First-principles data

According to r²SCAN with semicore states, an O atom (bonded to 2 In, 1 Ga and 1 Zn at 1.90 to 2.23 Å) in amorphous InGaZnO4 (cooled at 270 K/ps) (defect-free, quenched sample 1) (remark: such values missed their lab check; a learned potential made the glass) has a quadrupole coupling C_Q of ¹⁷O of 2.22 MHz.

According to rev-vdW-DF2//r²SCAN+rVV10, the etch step (*N)2ZrF2 + H2O(g) → (*N)ZrF2(OH) + *NH (H2O breaking the Zr-N back bond; once the site has reacted with 1 HF; Zr in place of the reacting Si atom; the site also has a dative bond to *NH; the site also has a dative bond to *NH2) on (0001)-oriented β-Si3N4 covered by NH2 and NH species at respective areal densities of 6.0 and 6.0 per nm² (1.50 nm² surface cell) (remark: r2SCAN+rVV10 missed its lab check on barriers) has an activation barrier (from the adsorbed state) of 1.33 eV, a transition-state energy (relative to the separated reactants) of 0.74 eV and a reverse barrier of 1.37 eV.

At the r²SCAN+rVV10 level, PCl3 adsorbed on Ru(0001), with a quarter layer of O in hcp hollows (2×2) (coverage 0.99 per nm², intact) (remark: not checked against measurements; at best metastable, as a reacted form is lower in r2SCAN+rVV10) shows an adsorption energy (negative if bound) of -2.10 eV.

At the r²SCAN ΔSCF on r²SCAN+rVV10 geometries level, a surface O atom (bonded to H and Si, and to Mo of the adsorbate; donating an H bond to O; level with the adsorbate-free surface's top heavy atom) beside intact adsorbed MoO2Cl2 on (2×1)-reconstructed Si(100) surface with one Si–OH and one Si–H per dimer, all Si–OH on the same side of the row (θ = 0.85 nm⁻²) (remark: its lab check passed, but had no case like this; at best metastable, as a reacted form is lower) shows a core-level O 1s binding energy (from the vacuum level of the adsorbate-free surface, calibrated to one measured line) of 537.28 eV.

According to transition-state theory on HSE06-D3(BJ)//r²SCAN+rVV10, tetrakis(dimethylamido)hafnium adsorbed on a full inhibitor layer of trichloro(propyl)silane (bound by Si(nPr)Cl3 + H* → SiC3H7Cl2* + HCl; 2.5 per nm²), less one molecule per cell, on amorphous HfO2 with 6.7 OH/nm² (1.19 nm² supercell) (remark: not checked against measurements; one patch of a glass that a learned potential made; with estimated vibrations) has a Arrhenius activation energy of molecular desorption (250 °C) of 1.03 eV, a log10 of the rate constant of molecular desorption in s⁻¹ (150 °C) of 6.8, a log10 of the rate constant of molecular desorption in s⁻¹ (250 °C) of 9.2 and a log10 of the rate constant of molecular desorption in s⁻¹ (350 °C) of 10.8.

At the transition-state theory with Eckart tunneling on ωB97M-V//ωB97X-D3(BJ) level, W(CO)5 + SiH2Cl2 → WH(SiHCl2)(CO)5 (gas phase, oxidative addition) (remark: this method missed its lab check on rates; overstated, as the saddle lies below the reactants; may be far slower at low pressure) shows a log10 of the reaction probability per collision (100 °C, high-pressure limit) of -2.0, a log10 of the reaction probability per collision (200 °C, high-pressure limit) of -2.8, a log10 of the reaction probability per collision (300 °C, high-pressure limit) of -3.3 and a log10 of the reaction probability per collision (400 °C, high-pressure limit) of -3.6.

According to LAK on r²SCAN geometries, a Zn atom (bonded to 4 O at 1.87 to 2.03 Å) in a-InGaZnO (In:Ga:Zn = 5:1:6) (defect-free quenched configuration #3) (remark: such values missed their lab check; a learned potential made the glass) has a quadrupole coupling C_Q of ⁶⁷Zn of -19.9 MHz.

According to r²SCAN + Landauer transport, the fcc Cu(111) / about 10 Å of melt-quenched Ta / fcc Cu(111) junction (mean of 3 small samples, listed from the bottom up, close-packed rows parallel, the two leads aligned) (remark: this method missed its lab check on sharp joins of pure metals; a learned potential made the glass; the film is partly ordered) has a specific resistance of 2.30 fΩ m².

According to ωB97M-V//ωB97X-D3(BJ), gaseous MoBr2(CO)4 (name: dibromotetracarbonylmolybdenum) (remark: the singlet is spin-contaminated, so the true gap is probably about twice this) has an electronic energy of the singlet relative to the triplet of 0.24 eV.

At the ωB97X-D3(BJ) level, gaseous ZrH3 (name: zirconium trihydride) shows a harmonic wavenumber (mode 1 of 6 in ascending order) of 202 cm-1, a harmonic wavenumber (mode 2 of 6 in ascending order) of 655 cm-1, a harmonic wavenumber (mode 3 of 6 in ascending order) of 656 cm-1, a harmonic wavenumber (mode 4 of 6 in ascending order) of 1634 cm-1, a harmonic wavenumber (mode 5 of 6 in ascending order) of 1635 cm-1 and a harmonic wavenumber (mode 6 of 6 in ascending order) of 1675 cm-1.

At the LAK on r²SCAN geometries level, an O atom (bonded to 3 Ga; to 2 Ga and 1 Zn without the defect; 2.39 Å from the defect) at an O vacancy holding two H (charge 0; as two H on metals; the missing O was bonded to 1 Ga and 3 Zn; nearest metals Ga at 1.8 Å, Zn at 2.0 Å, Zn at 2.2 Å, Zn at 2.2 Å and Ga at 3.0 Å) in amorphous In-Ga-Zn oxide (In:Ga:Zn = 1:3:2) (remark: such values missed their lab check; a learned potential made the glass) shows a quadrupole coupling C_Q of ¹⁷O of 5.41 MHz.

At the rev-vdW-DF2 level, the reaction Ti(CH3CH(CH2)O)(CH3CH(CH3)O)* → Ti(CH3CH(CH3)O)* + CH3CH(CH2)O* on Si/Ti-terminated C54-TiSi2(131) (axes a < b < c) (remark: this method puts whole depositions too far uphill) shows a reaction energy (each species adsorbed separately) of 0.86 eV.

At the rev-vdW-DF2//r²SCAN+rVV10 level, F2 adsorbed on hydroxylated α-cristobalite SiO2(101) with 4.9 single Si–OH groups per nm² (molecularly adsorbed at 0.61 per nm²) (remark: the same calculation in r2SCAN+rVV10 missed its lab check; at best metastable, as a reacted form is lower in r2SCAN+rVV10) shows an adsorption energy (negative if bound) of -0.15 eV.

At the binary-encounter-Bethe (BEB) theory on Hartree-Fock orbitals with an ωB97M-V threshold level, gaseous Ga(GeH3)Cl2 (name: dichloro(germyl)gallium) (remark: not checked against measurements) shows a total electron-impact ionization cross section at 12 eV of 0.227 Å², a total electron-impact ionization cross section at 15 eV of 1.79 Å², a total electron-impact ionization cross section at 20 eV of 5.18 Å², a total electron-impact ionization cross section at 30 eV of 9.51 Å², a total electron-impact ionization cross section at 50 eV of 12.7 Å² and a total electron-impact ionization cross section at 70 eV of 13.1 Å².

According to RPBE//rev-vdW-DF2, the surface reaction SiCH3* → CH3* + Si* on the Si-terminated NbSi2(10-12) surface (remark: not checked against measurements) has a reaction energy (each species adsorbed separately) of 0.33 eV.

According to RPBE//rev-vdW-DF2, the dissociation of SiCl2OC(CH3)(CHC(CH3)(O))* into acac* and SiCl2* on Si-terminated RhSi(011) (MnP structure, b < a < c setting) (acac: acetylacetonate) (remark: the saddle has no imaginary mode on a rigid slab) has an activation barrier from the adsorbed reactant of 0.67 eV.

At the RPBE-D3//r²SCAN+rVV10 level, TiCl4 adsorbed on 4H-SiC(0001), with one H on each top Si atom (coverage 1.02 per nm², intact) (remark: not checked against measurements) shows an adsorption energy (negative if bound) of -0.35 eV.

At the PBEsol on HSE06 geometries level, the H-vacancy pair (H_i–V_Si) in sinoite (disilicon dinitride oxide) (charge -2, spin 1/2, about C1 symmetry, nucleus: Si with 3 N at 1.63 to 1.77 Å and 1 O at 1.67 Å, 4.58 Å from the atom with the most spin) shows a net spin on the atom (in its Voronoi cell) of 0.006 electrons.

According to r²SCAN with a full core hole, an O atom (of a hydroxyl; neighbours Zn at 1.94 Å (which has 4 O), Zn at 2.03 Å (5 O), Zn at 2.07 Å (4 O); H at 1.020 Å; 1.02 Å from the defect) at interstitial H (charge +1; as a hydroxyl; nearest metals Zn at 2.2 Å, Zn at 2.4 Å, Zn at 2.4 Å, Ga at 2.6 Å and Zn at 2.8 Å) in a-InGaZnO (In:Ga:Zn = 1:3:6) (broadened by 1 eV, energy scale aligned to the experimental peak of ZnO) (remark: such values missed their lab check; a learned potential made the glass; includes a lasting rearrangement of the glass) has an onset of the O K-edge absorption (where the cross-section reaches 0.25 Mb) of 533.83 eV, a centroid of the O K-edge absorption (over 528 to 548 eV) of 539.62 eV and a peak energy of the O K-edge absorption (the only peak) of 539.2 eV.

At the r²SCAN+rVV10 level, AlN(10-10), with one F on each top Al and one H on each top N, after adsorbing 6.5 HF per nm² (0.93 nm² surface cell) (remark: a rebuilt layer, which a real surface needn't reach; from a provisional projection) shows a mean ICOHP of the intact back bonds to N before the modification (surface Al bonded to 1 F of the added atoms) of -5.57 eV and a mean ICOHP of the intact back bonds to N after the modification (surface Al bonded to 1 F of the added atoms) of -5.61 eV.

At the harmonic transition-state theory on r²SCAN+rVV10//rev-vdW-DF2 level, HCHO(a) → CH2(a) + O(a) on the Cu(111) facet (remark: the same calculation in rev-vdW-DF2 missed its lab check on barriers) shows a log10 of the forward rate constant in s⁻¹ (200 °C) of 0.5, a log10 of the forward rate constant in s⁻¹ (300 °C) of 2.6, a log10 of the forward rate constant in s⁻¹ (400 °C) of 4.1, a log10 of the backward rate constant in s⁻¹ (300 °C, per site at unit coverages) of 4.0 and a log10 of the reaction probability per collision from the gas (300 °C) of -9.1.

At the binary-encounter-Bethe (BEB) theory on Hartree-Fock orbitals with an ωB97M-V threshold level, gaseous Rh(Me-amd)2 (name: bis(N,N'-dimethylacetamidinato)rhodium) (remark: not checked against measurements; Hartree-Fock's electronic state may differ from DFT's) shows an electron-impact ionization rate coefficient (Maxwellian electrons, kT = 2 eV) of 1.7e-15 m³/s, an electron-impact ionization rate coefficient (Maxwellian electrons, kT = 3 eV) of 9.5e-15 m³/s, an electron-impact ionization rate coefficient (Maxwellian electrons, kT = 5 eV) of 5e-14 m³/s and an electron-impact ionization rate coefficient (Maxwellian electrons, kT = 10 eV) of 2.4e-13 m³/s.

According to DFT (r2SCAN), one H atom captured by the Al monovacancy in cubic Mo3Al (space group Pm-3n, cubic) (H adjacent to 3 Mo) (remark: not checked against measurements) has a binding energy of interstitial H to the vacancy (positive if they attract, without zero-point energy) of 0.93 eV and a binding energy of interstitial H to the vacancy (positive if they attract, with zero-point energy) of 0.98 eV.

According to rev-vdW-DF2, the step with initial state cyclo[CCCH2CH2CH(O)CH]* and final state CCH2CH2CH(O)CHC* on W (110) (remark: this method missed its lab check) has an activation barrier from the adsorbed reactant of 0.80 eV.

At the B2GP-PLYP-D3(BJ)//ωB97X-D3(BJ) level, the RuH2F + F channel of gas-phase RuH2F2 dissociation (remark: not checked against measurements; a species has a lower, rearranged form) shows a bond dissociation energy at 0 K of 4.86 eV.

At the hybrid DFT (HSE06) level, polar o-Hf0.75Zr0.25O2 with 6.25% of the cations replaced by La and 1.56% of the O sites left vacant as compensation (no applied stress, one SQS realization with cell contents Hf23Zr7La2O63) (remark: not checked against measurements) shows a Hill bulk modulus of 199 GPa and a Hill shear modulus of 103 GPa.

At the PBE0-D3(BJ)//ωB97X-D3(BJ) level, the reaction AsH(OH)(g) + e⁻ → As(OH)⁺(g) + H⁻(g) + e⁻ (remark: not checked against measurements) shows a thermochemical threshold energy at 0 K of 10.64 eV.

According to DFT (r2SCAN), substitutional N on the O site in amorphous In-Ga-O (In:Ga = 1:5) (charge -1, as a nitride ion, with N bonded to Ga at 1.90 Å, Ga at 1.97 Å, Ga at 1.99 Å, In at 2.19 Å) (remark: a learned potential made the glass) has a highest harmonic wavenumber of the defect's atoms, with the host held of 708 cm-1 and a Bader charge of that N of -1.60 e.

At the r²SCAN+rVV10//rev-vdW-DF2 level, the reaction SiF2I* → SiFI* + F* on Si-terminated ZrSi2(021) (axes c < a < b) (remark: not checked against measurements) shows a reaction energy (each species adsorbed separately) of -0.22 eV.

According to DFT (r2SCAN), Pca2₁ HfO2 with 3.12% C on the cation sites (no applied stress, one SQS realization with cell contents Hf31CO64) (remark: not checked against measurements) has a Hill bulk modulus of 211 GPa and a Hill shear modulus of 109 GPa.

At the LAK on r²SCAN geometries level, R3m InGaZnO4 with Sn substituted for 6.25% of the Zn atoms (7.7×10²⁰ cm⁻³) (Ga and Zn on separate crystal planes, periodically arranged neutral dopants, cell fixed to the undoped r2SCAN one, spin-orbit interaction omitted) (remark: not checked against measurements) shows a calculated band gap of the undoped host of 1.978 eV.

According to DFT (r2SCAN), R3m InGaZnO4 with Hf substituted for 6.25% of the Ga atoms (7.7×10²⁰ cm⁻³) (Ga and Zn on separate crystal planes, periodically arranged neutral dopants, cell fixed to the undoped r2SCAN one, spin-orbit interaction omitted) (remark: not checked against measurements) has a Fermi level above the conduction band edge of 0.977 eV.